ωB97M-V//ωB97X-D3(BJ) predicts that the gas-phase dissociative ionization e⁻ + Cu(acac)(CO) → Cu(CO)⁺ + acac + 2 e⁻ (acac: acetylacetonato) (remark: not checked against measurements) has a thermochemical threshold energy at 0 K of 10.92 eV.
transition-state theory on ωB97M-V//r2SCAN+rVV10 predicts that the reaction O-H* + MoO2Cl2 → O-MoO2Cl* + HCl at a full inhibitor layer of (3-aminopropyl)triethoxysilane (bound by APTES + H* → SiC7H18NO2* + C2H6O; 1.4 per nm²) on amorphous SiO2 with 4.1 OH per nm² (1.45 nm² cell, gas at 10 Pa) (remark: not checked against measurements; an unconfirmed saddle; one patch of a glass that a learned potential made; the slab has a lower form; with estimated vibrations) has a Arrhenius activation energy of the reaction from the adsorbed state (400 °C) of 1.04 eV, a log10 of the rate constant of the reaction from the adsorbed state in s⁻¹ (400 °C) of 5.4, a log10 of the reverse rate constant in s⁻¹ (400 °C) of 11.5 and a log10 of the reaction probability per collision (400 °C) of -6.0.
rev-vdW-DF2 gives hexagonal Co₂Al₅ in P6₃/mmc, hexagonal a shortest Al-Al distance of 2.615 Å, a shortest Al-Co distance of 2.336 Å and a shortest Co-Co distance of 2.935 Å.
transition-state theory on rev-vdW-DF2//r2SCAN+rVV10 predicts that the reaction HfCl4 → HfCl3* + Cl* at a full inhibitor layer of butylphosphonic acid (bound by BuPO3H2 → PC4H10O3* + ½ H2; 5.4 per nm²), less one molecule per cell, on pristine Cu(111) (cell footprint 1.48 nm², gas pressure set to 10 Pa) (remark: not checked against measurements; from a constrained structure, not a true saddle; the inhibitors move aside, over an unknown barrier; the reference layer relaxed to a lower form; the top may be a constrained point on the way into the layer; with estimated vibrations) has a log10 of the net rate per site in s⁻¹, ignoring competing reactions (150 °C) of -9.8, a log10 of the net rate per site in s⁻¹, ignoring competing reactions (250 °C) of -8.0 and a log10 of the net rate per site in s⁻¹, ignoring competing reactions (350 °C) of -6.8.
r2SCAN-D4//ωB97X-D3(BJ) gives the gas-phase dissociation ZrCl2(NEtMe) → ZrCl2 + NEtMe (remark: not checked against measurements) a bond dissociation energy at 0 K of 3.95 eV.
HSE06 on r2SCAN+rVV10 geometries gives a free-standing (0001) film of 4 cation layers cut from α (corundum, R-3c) Ga2O3 (indexed on a 5.0 × 5.0 × 13.4 Å cell, bare) (remark: this method missed its lab check; the k-mesh can miss a band edge) an ionisation energy (from the bulk band edge, mean of both faces) of 7.79 eV.
CCSD(T)//ωB97X-D3(BJ) gives the reaction NbCl(g) → Nb(g) + Cl(g) (remark: not checked against measurements) a bond dissociation energy at 0 K of 4.52 eV.
HSE06 hybrid DFT predicts that interstitial O (Oᵢ) in corundum (Al₂O₃) (charge +1, spin 1/2, about C1 symmetry, nucleus: Al with 6 O at 1.75 to 1.94 Å, 1.76 Å from the atom with the most spin) (remark: the isotropic part lacks core polarization) has an isotropic ²⁷Al hyperfine coupling a of -22.5 MHz and an axial ²⁷Al hyperfine coupling b (A∥ = a + 2b) of 1.39 MHz.
r2SCAN+rVV10 gives a full inhibitor layer of pivalic acid (bound by tBuCOOH + OH* → C5H9O2* + H2O) on amorphous HfO2 with 6.7 OH per nm² (1.19 nm² cell, 3.3 molecules per nm²) (remark: one patch of a glass that a learned potential made) a diameter of the widest opening once the most weakly held molecule is removed of 4.3 Å, a fraction of the surface covered by the molecules' van der Waals spheres of 0.91, a diameter of the widest opening of 1.8 Å and a mean height of the molecules' top atoms above the surface of 3.8 Å.
CCSD(T)//ωB97X-D3(BJ) predicts that the process GeH(CF₃)(g) + e⁻ → Ge(CF₃)(g) + H⁺(g) + 2e⁻ (remark: not checked against measurements) has a thermochemical threshold energy at 0 K of 16.54 eV.
r2SCAN+rVV10 predicts that a surface Ir atom (bonded to 9 Ir, and to N of the adsorbate; 1.2 Å below the adsorbate-free surface's top heavy atom) beside adsorbed atomic N on O-covered Ir(111) (0.25 ML, fcc sites, 2×2) (adsorption density 0.98 nm⁻²) has a shortest bond length Ir-Ir of 2.70 Å, a longest bond length Ir-Ir of 2.79 Å and a bond length Ir-N (to the adsorbate) of 1.92 Å.
r2SCAN + defect scattering theory gives a Si-on-Ti antisite defect (SiTi) in hexagonal Ti₅Si₃ in P6₃/mcm, hexagonal (Ti 4d site) (remark: not checked against measurements; only the initial slope, as a whole at.% may add far less) a residual resistivity in the dilute limit (averaged over directions) of 79.3 μΩ cm per at.%, a residual resistivity in the dilute limit (along a) of 87.6 μΩ cm per at.% and a residual resistivity in the dilute limit (along c) of 62.7 μΩ cm per at.%.
transition-state theory on r2SCAN+rVV10 predicts that the reaction aniline → NHPh* + H* (by N-H scission, opening one of the surface's Si-Ge bonds) on Si0.5Ge0.5(100), with OH on each dimer's Si and H on its Ge, on alternate sides of the row (1.22 nm² cell, gas at 10 Pa) (remark: this method missed its lab check on sticking probabilities; a higher saddle may lie on the way; one random arrangement of the alloy; the product can fall back, so it assumes a further step that takes 1 s) has a log10 of the net rate per site in s⁻¹, ignoring competing reactions (150 °C) of -4.7, a log10 of the net rate per site in s⁻¹, ignoring competing reactions (250 °C) of -5.3, a log10 of the net rate per site in s⁻¹, ignoring competing reactions (350 °C) of -6.6 and a log10 of the net rate per site in s⁻¹, ignoring competing reactions (450 °C) of -7.6.
ωB97M(2)//PBE0-D3(BJ) gives the gas-phase reaction BiMe2(OEt) → BiMe2 + OEt (remark: not checked against measurements) a bond dissociation enthalpy at 298 K of 257.0 kJ/mol.
DD-RSH-CAM gives Si on Hf's site in HfZrO4 in Cmmm (remark: this charge state isn't settled) a distance from the Si atom to its nearest neighbour, O (charge -2) of 1.82 Å and a displacement of the Si atom from the lattice site (charge -2) of 0.47 Å.
optB88-vdW//rev-vdW-DF2 predicts that the reaction TaCp(CO)3* → TaCp(CO)2* + CO* on Si-terminated TaSi2(10-12) (remark: the same calculation in rev-vdW-DF2 missed its lab check; the surface itself rearranges; the barrier may be far too high, as the path may not begin at the reactant's lowest pose; an earlier saddle may be higher) has an activation barrier from the adsorbed reactant of 0.82 eV.
BEEF-vdW on rescaled rev-vdW-DF2 geometries gives Ag_Al in IrAl(110) (Al/Ir-terminated, site depth 2.2 Å) (remark: the same calculation in rev-vdW-DF2 missed its lab check on pure metals) a substitution energy (Ag taken from solid Ag, Al returned to solid Al) of 3.66 eV and a segregation energy (from the like site 4.4 Å deep, negative if this site is favored) of 0.26 eV.
optB86b-vdW predicts that a 3-layer stack of α-In2Se3 (fourfold side down) in AbBcA BaAcB AbBcA stacking (stacking notation starts at the bottom, capitals mark anions) (remark: not checked against measurements) has a lattice constant (fixed at the lone layer's) of 4.047 Å.
r2SCAN+rVV10 gives Y-Ta co-doped m-Hf₀.₅Zr₀.₅O₂ (P21/c), 12.5 cat% Y and 12.5 cat% Ta (cell and ions relaxed to zero stress, single Hf₁₂Zr₁₂Y₄Ta₄O₆₄ SQS cell) (remark: not checked against measurements) a computed band gap (counting any defect levels) of 3.92 eV.
r2SCAN+rVV10 predicts that one NO molecule in Si₄O₅N₂ glass (most stable site in a single supercell, center 2.6 Å from the nearest unperturbed host atom, shortest guest–host distance d(N–O) = 2.75 Å, static) (remark: a learned potential made the glass; the search can miss sites where the gas takes an electron or reacts) has a harmonic wavenumber of the guest with the glass held still (highest mode) of 1990 cm-1, a harmonic wavenumber of the guest with the glass held still (2nd highest mode) of 240 cm-1, a harmonic wavenumber of the guest with the glass held still (3rd highest mode) of 190 cm-1, a harmonic wavenumber of the guest with the glass held still (4th highest mode) of 170 cm-1, a harmonic wavenumber of the guest with the glass held still (5th highest mode) of 90 cm-1 and a harmonic wavenumber of the guest with the glass held still (6th highest mode) of 70 cm-1.
LC-ωPBE-D3(BJ)/SMD//B3LYP-D4 gives Si–N bond cleavage in Si(NHSiH₃)₃-NH₂ (a silicon nitride cluster model) by HF₂⁻ with NH₄⁺ in aqueous solution (3 more waters included explicitly, 1 mol dm⁻³ etchant with its components already associated, proceeds associatively) (remark: this method missed its lab check) a Gibbs energy of the reactant complex relative to the separated reactants (25 °C) of -6.4 kJ/mol, a Gibbs energy of the first transition state relative to the separated reactants (Si-F forms, 25 °C) of 34.3 kJ/mol, a Gibbs energy of the intermediate relative to the separated reactants (adduct, 25 °C) of -27.9 kJ/mol, a Gibbs energy of the second transition state relative to the separated reactants (Si-N breaks, 25 °C) of -2.9 kJ/mol and a Gibbs energy of the product complex relative to the separated reactants (25 °C) of -34.4 kJ/mol.
r2SCAN+rVV10 gives the etch step *Al + *NH2 + HCl(g) → *Al-Cl + NH3(g) (HCl turning NH2 into NH3) on AlN(0001) surface with three quarters of its outermost Al atoms capped by NH₂ and the remainder by NH₃ (1.00 nm² surface cell) (remark: other bonds change too; the polar slab has an unscreened field) a zero-point correction to the reaction energy (from the separated reactants to the separated products) of 0.05 eV.
scalar-relativistic r2SCAN gives an isolated pair of neutral He and Sc atoms (lowest electronic state found, positive if the Sc end is positive) a dipole moment (1.2 Å apart) of 0.31 D, a dipole moment (1.3 Å apart) of -0.22 D, a dipole moment (1.4 Å apart) of -0.67 D, a dipole moment (1.5 Å apart) of -1.04 D, a dipole moment (1.6 Å apart) of -1.33 D and a dipole moment (1.8 Å apart) of -1.66 D.
r2SCAN+rVV10//rev-vdW-DF2 gives MoO₂(CH₃)Br* + H* → MoO₂Br* + CH₄* on Mo(110) (remark: this method puts whole depositions too far uphill) a reaction energy (each species adsorbed separately) of 0.67 eV.
r2SCAN meta-GGA predicts that an Al monovacancy (VAl) in cubic PdAl in P2₁3, cubic (remark: not checked against measurements) has a migration volume of 4.2 Å³, a Vineyard attempt frequency of 3.8 THz and a magnitude of the saddle's imaginary frequency of 3.4 THz.
PBEsol on rescaled r2SCAN geometries predicts that a single N atom inserted into amorphous WSi₂ (not ZPE-corrected, mean across cells) (remark: not checked against measurements; a learned potential made the glass) has a solution energy at the most stable site (per atom, from N2 gas) of -0.89 eV.
HISS gives vacant O site near the boundary between non-crystalline ZrO₂ and non-crystalline Al₂O₃ (site with 1 Al and 2 Zr neighbors in amorphous ZrO₂, 1.7 Å away from interface 2) (remark: one site in one model; a nearby site is lower; a lower state of another sort isn't counted; includes a wider rearrangement of the stack; the carrier is trapped on other atoms nearby; not converged with the cell's size; a lower structure may be missing; the same calculation in HSE06 missed its lab check) an effective correlation energy U (charge +1) of 0.94 eV.
r2SCAN meta-GGA predicts that a Zn atom (neighbours O at 1.88, 1.91 and 1.92 Å; nearest metal Zn at 2.79 Å; 2.1 Å from the defect) at an O vacancy (charge +1; the missing O was bonded to 1 Ga and 3 Zn; nearest metals Zn at 2.0 Å, Zn at 2.1 Å, Zn at 2.3 Å, Zn at 3.0 Å and Ga at 3.0 Å) in amorphous GaZnO_x (Ga/Zn = 1/2) (remark: not checked against measurements; a learned potential made the glass; the isotropic part lacks core polarization; this form is never the stable one in HSE06) has an isotropic ⁶⁷Zn hyperfine coupling of 46.6 MHz, a principal ⁶⁷Zn hyperfine value (smallest in size) of 36.2 MHz, a principal ⁶⁷Zn hyperfine value (middle in size) of 42.7 MHz and a principal ⁶⁷Zn hyperfine value (largest in size) of 61.0 MHz.
HSE06 on r2SCAN geometries gives an O atom (bonded to 2 In, 1 Ga and 1 Zn at 1.86 to 2.23 Å) in amorphous indium gallium zinc oxide with an atomic ratio of In:Ga:Zn = 3:2:1 (sample 1, generated by quenching, no defect introduced) (remark: such values missed their lab check; a learned potential made the glass) a quadrupole coupling C_Q of ¹⁷O of -1.56 MHz.
ωB97M-V without VV10//ωB97X-D3(BJ) gives gaseous WCl5(NEtMe) (name: pentachloro(ethylmethylamido)tungsten) (remark: not checked against measurements) a mean static electronic polarizability of 26.3 Å³.
ωB97X-D3(BJ) gives gaseous Cu(NEtMe)⁻ (doublet, anion of: (ethylmethylamido)copper) a zero-point energy of 2.929 eV.
ωB97X-D3(BJ) predicts that gaseous Sn(OH)(acac)⁺ (doublet, cation of: (acetylacetonato)(hydroxo)tin) has a zero-point energy of 3.380 eV.